Calculations on the band of the scissor of CH2 bonded to C and N (mixed with the antisymmetric deformation of CH3 bonded to N; antisymmetric deformation of CH3 bonded to C; 2 modes per cell) at the reacting site after the step N-H* + Hf(NEtMe)4 → N-Hf(NEtMe)3* + HNEtMe on (101) surface of α-cristobalite SiO2 with 4.9 NH2 groups per nm² (1.6 nm² cell) with r2SCAN+rVV10 (remark: one of several forms of this termination; the product may have lower forms) yield a fraction of the band's vibrational character from the assigned motion of 57 %.
Calculations on the band of the skeletal bend at Al bonded to six O (mixed with the antisymmetric Al-O stretch of O bonded to two Al and Hf; skeletal bend at Hf bonded to six O; one mode per cell) at the reacting site after the step O-H* + Hf(OMe)4 → O-Hf(OMe)3* + MeOH on hydroxylated α-Al2O3(0001) surface with 15.3 bridging OH groups per nm² (1.4 nm² cell) with r2SCAN+rVV10 (remark: the product may have lower forms; less sure, as it couples to atoms that were held) yield a fraction of the band's vibrational character from the assigned motion of 21 %.
With r2SCAN+rVV10, we obtain for the band of the bend of OH bonded to two Hf (mixed with the bend of CH bonded to two C; the higher in wavenumber of 2 such; one mode per cell) at the reacting site after the step OH* + aniline → NHPh* + H2O on hydroxylated monoclinic HfO2(-111) slab carrying 2.3 bridging and 2.3 terminal OH groups per square nanometer (1.3 nm² cell) (remark: the product may have lower forms) a fraction of the band's vibrational character from the assigned motion of 64 %.
Calculations on the band of the rock of NH2 bonded to Si (the highest in wavenumber of 3 such; one mode per cell) at the reacting site after the step N-H* + Hf(NMe2)4 → N-Hf(NMe2)3* + HNMe2 on β-Si3N4(0001) with 6.0 NH2/nm² and 6.0 NH/nm² (1.5 nm² cell) with r2SCAN+rVV10 (remark: the product may have lower forms) yield a fraction of the band's vibrational character from the assigned motion of 67 %.